formula & symmetry & method & DOS at EF [per eV per atom] \\
\hline
Ni2CuAl2 & C2/c & r²SCAN & 0.35 \\